Computed values

aqueous cleavage of the Si-O bond of Si(OH)-O at a corner of the cage Si4O6, whose other corners bear H (a cluster model of SiO2) by acid hydrolysis with H3O⁺, 3 additional explicit water molecules, 1 M etchant, associative mechanism | ωB97M-V/SMD//B3LYP-D4 (remark: this method missed its lab check; probably too high, as the hydronium must stay beside the bond) | Δ‡G at 25 °C (greatest increase from the reactants or any preceding local minimum): 67.9 kJ mol⁻¹ | lg(k/s⁻¹) per bond from Eyring theory at 25 °C and c(etchant) = 1 mol/L: 0.9 | base-10 logarithm of the second-order rate constant per bond in L/(mol·s) from the Eyring equation at 25 °C and infinite dilution: 0.9
rupture of the Si–N bond of Si(OH)3-N(SiH3)2 (a model cluster for silicon nitride) by a water molecule with the aid of the F⁻ anion in aqueous solution, 3 added explicit waters, c(etchant) = 1 mol/L, associative path instead of the lowest path located | ωB97M-V/C-PCM//B3LYP-D4 (remark: this method missed its lab check; ωB97M-V's Si-N barriers are far below those from measured etch rates) | Δ‡G at 25 °C (greatest increase from the reactants or any preceding local minimum): 101.2 kJ mol⁻¹
cleavage of the Si–N bond of the silicon nitride cluster model Si(NH2)2(OH)-NH2 by H3PO4 in aqueous solution, 3 added explicit waters, c(etchant) = 1 mol/L, associative path instead of the lowest path located | ωB97M-V/C-PCM//B3LYP-D4 (remark: this method missed its lab check; ωB97M-V's Si-N barriers are far below those from measured etch rates) | Δ‡G at 25 °C (greatest increase from the reactants or any preceding local minimum): 40.3 kJ mol⁻¹
In–P hydrolysis (cluster: In(OH)2(H2O)-PH2, model for: InP, reagent and solvent: water), hydrolysis pathway, in pure water, 4 extra water molecules treated explicitly | PBE0-D3(BJ)/SMD//B3LYP-D4 (remark: this method missed its lab check; rough, as its top isn't a saddle; the metal has fewer neighbors than in many solids, so may react far more easily than its film; the metal may hold too few waters; ωB97M-V's barriers on metals are below measured ones) | Δ‡G at 25 °C (greatest increase from the reactants or any preceding local minimum): 116.2 kJ mol⁻¹ | per-bond log10 TST rate (rate in s⁻¹) in water alone at T = 25 °C: -7.6
aqueous-phase silicon–germanium bond oxidation of Si(GeH3)(OH)2-GeH3 (a model cluster for SiGe) with H2O2 as the oxidizing agent and H3O⁺ present, stepwise oxidation mechanism, with 3 additional explicit waters, etchant as a preformed complex at 1 M | ωB97M-V/SMD//B3LYP-D4 (remark: this method missed its lab check; ωB97M-V's barriers for Ge and SiGe are far above those from measured etch rates) | Δ‡G at 25 °C (greatest increase from the reactants or any preceding local minimum): 79.9 kJ mol⁻¹ | log10 of the pseudo-first-order Eyring rate constant per bond in s⁻¹ at 25 °C and 1 mol/L preassociated etchant: -1.2
aqueous cleavage of the Si-O bond of Si(CH3)3-OSi(CH3)2(OSi(CH3)3) by acid hydrolysis with H3O⁺, direct mechanism with no adduct intermediate, 3 additional explicit waters, etchant concentration 1 mol/L | r²SCAN-D4/SMD//B3LYP-D4 (remark: this method missed its lab check; probably too high, as the hydronium must stay beside the bond) | Δ‡G at 25 °C (greatest increase from the reactants or any preceding local minimum): 94.7 kJ mol⁻¹ | lg(k/s⁻¹) per bond from Eyring theory at 25 °C and c(etchant) = 1 mol/L: -3.8
the aqueous cleavage of the Si-C bond of SiF3-CH(SiH3)2 (a cluster model of SiC or SiCO) by acid hydrolysis with H3O⁺, 3 further explicit waters, etchant at 1 mol/L, associative path | LC-ωPBE-D3(BJ)/SMD//B3LYP-D4 (remark: this method missed its lab check; probably too high, as the hydronium must stay beside the bond) | Δ‡G at 25 °C (greatest increase from the reactants or any preceding local minimum): 186.1 kJ mol⁻¹ | lg(k/s⁻¹) per bond from Eyring theory at 25 °C and c(etchant) = 1 mol/L: -19.8
H3PO4-assisted hydrolysis of the Si–O bond in Si(CH3)(OH)2-OSiH3 (a low-k organosilicate cluster model) in aqueous solution, plus 3 explicit H2O, etchant conc. 1 M, proceeding directly with no adduct on a path other than the lowest found | ωB97M-V/C-PCM//B3LYP-D4 (remark: this method missed its lab check) | Δ‡G at 25 °C (greatest increase from the reactants or any preceding local minimum): 116.0 kJ mol⁻¹
the aqueous cleavage of the Si-O bond of Si(OH)3-OZr(OH)3 (a cluster model of a silicate of Zr) by HF with H3O⁺, 3 further explicit waters, etchant at 1 mol/L, its parts already together, associative path | r²SCAN-D4/SMD//B3LYP-D4 (remark: this method missed its lab check; the metal has fewer neighbors than in many solids, so may react far more easily than its film; the metal may hold too few waters; forms with a further bridge, which can be much lower, were left out) | Δ‡G at 25 °C (greatest increase from the reactants or any preceding local minimum): 44.9 kJ mol⁻¹ | log10 of the pseudo-first-order Eyring rate constant per bond in s⁻¹ at 25 °C and 1 mol/L preassociated etchant: 4.9
the aqueous cleavage of the Ge-Sn bond of GeH2(OH)-SnH3 (a cluster model of GeSn) by HF, 3 further explicit waters, etchant at 1 mol/L, associative path | r²SCAN-D4/SMD//B3LYP-D4 (remark: this method missed its lab check) | Δ‡G at 25 °C (greatest increase from the reactants or any preceding local minimum): 100.8 kJ mol⁻¹ | lg(k/s⁻¹) per bond from Eyring theory at 25 °C and c(etchant) = 1 mol/L: -4.9
the aqueous cleavage of the Si-H bond of Si(SiH3)(CH3)(OH)-H (a cluster model of silicon with carbon) by F⁻, 3 further explicit waters, etchant at 1 mol/L, an alternative to the lowest path found, associative path | DLPNO-CCSD(T)/CBS//B3LYP-D4 plus ωB97M-V/SMD solvation (remark: this method missed its lab check) | Δ‡G at 25 °C (greatest increase from the reactants or any preceding local minimum): 96.3 kJ mol⁻¹
the aqueous cleavage of the Si-N bond of Si(NH2)2(OH)-NHSiH3 (a cluster model of silicon nitride) by water (helped by H2PO4⁻), 3 further explicit waters, etchant at 1 mol/L, an alternative to the lowest path found, associative path | r²SCAN-D4/SMD//B3LYP-D4 (remark: this method missed its lab check; ωB97M-V's Si-N barriers are far below those from measured etch rates) | Δ‡G at 25 °C (greatest increase from the reactants or any preceding local minimum): 37.7 kJ mol⁻¹
the aqueous cleavage of the P-O bond of [P(O)(OH)2-OP(O)2(OH)]⁻ by water, 3 further explicit waters, in pure water, direct path with no adduct | ωB97M-V/SMD//B3LYP-D4 (remark: this method missed its lab check) | Δ‡G at 25 °C (greatest increase from the reactants or any preceding local minimum): 118.4 kJ mol⁻¹ | per-bond log10 TST rate (rate in s⁻¹) in water alone at T = 25 °C: -8.0
the aqueous cleavage of the Si-Si bond of SiH2(OH)-SiH3 (a cluster model of silicon) by HF2⁻, 3 further explicit waters, etchant at 1 mol/L, associative path | DLPNO-CCSD(T)/CBS//B3LYP-D4 plus ωB97M-V/SMD solvation (remark: this method missed its lab check) | Δ‡G at 25 °C (greatest increase from the reactants or any preceding local minimum): 70.6 kJ mol⁻¹ | lg(k/s⁻¹) per bond from Eyring theory at 25 °C and c(etchant) = 1 mol/L: 0.4
aqueous scission of the silicon–nitrogen bond in Si(OH)3-N(CH3)2 (a molecular model for SiCN) by HF in the presence of H3O⁺, 3 additional explicit water molecules, 1 M preassociated etchant, associative pathway | r²SCAN-D4/SMD//B3LYP-D4 (remark: this method missed its lab check; ωB97M-V's Si-N barriers are far below those from measured etch rates) | Δ‡G at 25 °C (greatest increase from the reactants or any preceding local minimum): 31.0 kJ mol⁻¹ | log10 of the pseudo-first-order Eyring rate constant per bond in s⁻¹ at 25 °C and 1 mol/L preassociated etchant: 7.4
Zr(OH)3-NHZr(OH)3 + H2O reaction (aq, Zr–N cleavage, cluster model of oxidized Zr nitride surface), hydrolysis pathway, in pure water, 3 extra water molecules treated explicitly | PBE0-D3(BJ)/SMD//B3LYP-D4 (remark: this method missed its lab check; rough, as its top isn't a saddle; the metal has fewer neighbors than in many solids, so may react far more easily than its film; the metal may hold too few waters; ωB97M-V's barriers on metals are below measured ones; forms with a further bridge, which can be much lower, were left out) | Δ‡G at 25 °C (greatest increase from the reactants or any preceding local minimum): 38.5 kJ mol⁻¹ | per-bond log10 TST rate (rate in s⁻¹) in water alone at T = 25 °C: 6.0
F⁻-mediated hydrolysis of the Si–O linkage in the SiO2 model compound Si(OH)2F-OSi(OH)3 under aqueous conditions, 3 additional explicit water molecules, 1 M etchant, associative mechanism | ωB97M-V/SMD//B3LYP-D4 (remark: this method missed its lab check) | Δ‡G at 25 °C (greatest increase from the reactants or any preceding local minimum): 54.1 kJ mol⁻¹ | lg(k/s⁻¹) per bond from Eyring theory at 25 °C and c(etchant) = 1 mol/L: 3.3 | base-10 logarithm of the second-order rate constant per bond in L/(mol·s) from the Eyring equation at 25 °C and infinite dilution: 5.1
oxidation of the Ge–H bond in the SiGe cluster model GeH(SiH3)F–H by HO2⁻ in water, 1 M etchant, +3 explicit H2O, multi-step oxidation | LC-ωPBE-D3(BJ)/SMD//B3LYP-D4 (remark: this method missed its lab check; ωB97M-V's barriers for Ge and SiGe are far above those from measured etch rates) | Δ‡G at 25 °C (greatest increase from the reactants or any preceding local minimum): 146.3 kJ mol⁻¹ | lg(k/s⁻¹) per bond from Eyring theory at 25 °C and c(etchant) = 1 mol/L: -12.8
aqueous cleavage of the Ge-Ge bond of Ge(GeH3)(OH)2-GeH3 (a cluster model of germanium) by HF with H3O⁺, 3 additional explicit water molecules, 1 M preassociated etchant, associative pathway | r²SCAN-D4/SMD//B3LYP-D4 (remark: this method missed its lab check; ωB97M-V's barriers for Ge and SiGe are far above those from measured etch rates) | effective activation Gibbs energy at 25 °C (maximum rise above the lowest preceding minimum, reactants and off-path minima included): 138.9 kJ mol⁻¹ | log10 of the pseudo-first-order Eyring rate constant per bond in s⁻¹ at 25 °C and 1 mol/L preassociated etchant: -11.5
the aqueous cleavage of the Si-O bond of Si(OSiH3)2F-OSiH3 (a cluster model of SiO2) by two HF, 3 further explicit waters, etchant at 1 mol/L, its parts already together, associative path | LC-ωPBE-D3(BJ)/SMD//B3LYP-D4 (remark: this method missed its lab check) | Δ‡G at 25 °C (greatest increase from the reactants or any preceding local minimum): 63.5 kJ mol⁻¹ | log10 of the pseudo-first-order Eyring rate constant per bond in s⁻¹ at 25 °C and 1 mol/L preassociated etchant: 1.7
the aqueous cleavage of the Si-N bond of Si(CH3)2(NH2)-NHSiH3 (a cluster model of SiCN) by HF2⁻, 3 further explicit waters, etchant at 1 mol/L, associative path | ωB97M-V/SMD//B3LYP-D4 (remark: this method missed its lab check; probably overstates the barrier, as another protonated group would leave first; ωB97M-V's Si-N barriers are far below those from measured etch rates) | Δ‡G at 25 °C (greatest increase from the reactants or any preceding local minimum): 79.0 kJ mol⁻¹ | lg(k/s⁻¹) per bond from Eyring theory at 25 °C and c(etchant) = 1 mol/L: -1.0 | base-10 logarithm of the second-order rate constant per bond in L/(mol·s) from the Eyring equation at 25 °C and infinite dilution: 1.4
breaking of the Al-O bond in [Al(OH)3-OSi(OH)3]⁻ (a model cluster for aluminum silicate) by H3PO4 in aqueous solution, explicit solvation by 3 further H2O, 1 mol dm⁻³ etchant, mechanism in which the metal first coordinates the new ligand | r²SCAN-D4/SMD//B3LYP-D4 (remark: this method missed its lab check; the metal has fewer neighbors than in many solids, so may react far more easily than its film; the metal may hold too few waters; ωB97M-V's barriers on metals are below measured ones; forms with a further bridge, which can be much lower, were left out) | Δ‡G at 25 °C (greatest increase from the reactants or any preceding local minimum): 44.0 kJ mol⁻¹ | lg(k/s⁻¹) per bond from Eyring theory at 25 °C and c(etchant) = 1 mol/L: 5.1
cleavage of the Si–N bond of the silicon nitride cluster model Si(OH)3-N(SiH3)2 by HCl in aqueous solution, 1 M pre-complexed etchant, +3 explicit H2O, direct reaction, no adduct formed | PBE0-D3(BJ)/SMD//B3LYP-D4 (remark: this method missed its lab check; ωB97M-V's Si-N barriers are far below those from measured etch rates) | Δ‡G at 25 °C (greatest increase from the reactants or any preceding local minimum): 64.6 kJ mol⁻¹ | log10 of the pseudo-first-order Eyring rate constant per bond in s⁻¹ at 25 °C and 1 mol/L preassociated etchant: 1.5
cleavage of the Si-N bond in Si(NH2)2F-NHSiH3 (a Si3N4 model cluster) by aqueous F⁻, 3 additional explicit water molecules, 1 M etchant, associative mechanism | ωB97M-V/SMD//B3LYP-D4 (remark: this method missed its lab check; ωB97M-V's Si-N barriers are far below those from measured etch rates) | Δ‡G at 25 °C (greatest increase from the reactants or any preceding local minimum): 71.7 kJ mol⁻¹ | lg(k/s⁻¹) per bond from Eyring theory at 25 °C and c(etchant) = 1 mol/L: 0.2 | base-10 logarithm of the second-order rate constant per bond in L/(mol·s) from the Eyring equation at 25 °C and infinite dilution: 0.2
aqueous Ge(OH)2F-SiH3 + HF reaction (Ge–Si cleavage, SiGe cluster model), plus 3 explicit H2O, etchant conc. 1 M, proceeding directly with no adduct on a path other than the lowest found | ωB97M-V/SMD//B3LYP-D4 (remark: this method missed its lab check; ωB97M-V's barriers for Ge and SiGe are far above those from measured etch rates) | Δ‡G at 25 °C (greatest increase from the reactants or any preceding local minimum): 197.3 kJ mol⁻¹
Si-C bond breaking by HF in the water-solvated Si(OH)3-CH3 cluster model of a low-permittivity organosilicate, 3 added explicit waters, c(etchant) = 1 mol/L, associative path instead of the lowest path located | PBE0-D3(BJ)/SMD//B3LYP-D4 (remark: this method missed its lab check) | Δ‡G at 25 °C (greatest increase from the reactants or any preceding local minimum): 167.2 kJ mol⁻¹
aqueous reaction of HF with the hydrogen-terminated Si10 cage that cleaves the SiH2-Si bond at an edge site representing the (100) surface, direct mechanism with no adduct intermediate, 3 additional explicit waters, etchant concentration 1 mol/L | PBE0-D3(BJ)/SMD//B3LYP-D4 (remark: this method missed its lab check) | Δ‡G at 25 °C (greatest increase from the reactants or any preceding local minimum): 114.3 kJ mol⁻¹ | lg(k/s⁻¹) per bond from Eyring theory at 25 °C and c(etchant) = 1 mol/L: -7.2
wet-etch step in which aqueous OH⁻ breaks the Si-O bond of the SiO2 cluster model Si(OH)2F-OSiH3, no further explicit waters, etchant at 1 mol/L, associative path | ωB97M-V/C-PCM//B3LYP-D4 (remark: this method missed its lab check; with so few waters the separated reactants lie too high, so the etchant seems too reactive) | Δ‡G at 25 °C (greatest increase from the reactants or any preceding local minimum): 49.0 kJ mol⁻¹ | lg(k/s⁻¹) per bond from Eyring theory at 25 °C and c(etchant) = 1 mol/L: 4.2
oxidation of the Ge–Si bond in the SiGe cluster model Ge(SiH3)(OH)2-SiH3 by HO2⁻ in water, no further explicit waters, etchant at 1 mol/L, an alternative to the lowest path found, multistep oxidation | DLPNO-CCSD(T)/CBS//B3LYP-D4 plus ωB97M-V/SMD solvation (remark: this method missed its lab check; with so few waters the separated reactants lie too high, so the etchant seems too reactive; ωB97M-V's barriers for Ge and SiGe are far above those from measured etch rates) | Δ‡G at 25 °C (greatest increase from the reactants or any preceding local minimum): 27.7 kJ mol⁻¹
Si–C bond cleavage in the SiC or SiCO cluster model Si(OH)3-CH2SiH3 by OH⁻ in aqueous solution, 4 additional explicit water molecules, 1 M etchant, associative mechanism | ωB97M-V/SMD//B3LYP-D4 (remark: this method missed its lab check; B3LYP-D4 and ωB97M-V disagree, so the saddle may be misplaced) | Δ‡G at 25 °C (greatest increase from the reactants or any preceding local minimum): 104.5 kJ mol⁻¹ | lg(k/s⁻¹) per bond from Eyring theory at 25 °C and c(etchant) = 1 mol/L: -5.5 | base-10 logarithm of the second-order rate constant per bond in L/(mol·s) from the Eyring equation at 25 °C and infinite dilution: -3.0
wet-etch step in which aqueous OH⁻ breaks the B-O bond of the B2O3 cluster model B(OH)2-OB(OH)2, 3 additional explicit water molecules, 1 M etchant, associative mechanism | PBE0-D3(BJ)/SMD//B3LYP-D4 (remark: this method missed its lab check) | Δ‡G at 25 °C (greatest increase from the reactants or any preceding local minimum): 42.6 kJ mol⁻¹ | lg(k/s⁻¹) per bond from Eyring theory at 25 °C and c(etchant) = 1 mol/L: 5.3
peracetic acid (PAA) oxidation of the Si–Si bond of the Si model cluster SiH2F–SiH3 in aqueous solution, 1 M etchant, +3 explicit H2O, multi-step oxidation | r²SCAN-D4/SMD//B3LYP-D4 (remark: this method missed its lab check) | Δ‡G at 25 °C (greatest increase from the reactants or any preceding local minimum): 28.0 kJ mol⁻¹ | lg(k/s⁻¹) per bond from Eyring theory at 25 °C and c(etchant) = 1 mol/L: 7.9